[r2SCAN] rhombohedral La2FeSnO6 (R-3, rhombohedral), Y atom occupying a La lattice site (Y(La)), on 1 of 6 sublattice sites (remark: not the ground state): energy of substitution = 0.25 eV
[HSE06] Hf2ZnSi, (010)-oriented film, thickness: approx. 9 Å, indexing: ordered cell, substitution: Hg for outermost Zn: theoretical band gap Eg = 0.00 eV
[r2SCAN-L] monoclinic Sc6As5Se (C2/m, monoclinic), (010) face, thickness t = 11.5 Å: work function φ = 3.91 eV
[LDA] rhombohedral Ag2MoBr6 (R-3, rhombohedral): theoretical band gap Eg = 0.00 eV
[SOGGA] trigonal ZnIr2Sn2 (P-3m1, trigonal) (remark: doubtful: it includes the strain energy of another functional's geometry): E_form = -0.23 eV/atom
[SG4] monoclinic TaMo4S10 (Cm, monoclinic), 2D slab, thickness of 2 layers: electronic DOS in a window of about ±0.2 eV centered on the Fermi energy = 0.251 states/eV per atom
[sX-LDA] orthorhombic TlCuHfS3 (Cmcm, orthorhombic), (110) face, thickness t = 10.6 Å: valence band maximum below the vacuum level = 5.65 eV
[r2SCAN] tetragonal Pt3Al (P4/mbm, tetragonal), Li atom occupying an Al lattice site (Li(Al)), on 1 of 8 sublattice sites (remark: doubtful): energy of substitution = 1.31 eV